Li2TaNbO6 (space group P4/m), pressure: 6 GPa | PBE | calculated E_gap 2.10 eV
Au2In3Sn (space group R3m) | revPBE | calculated E_gap 0.00 eV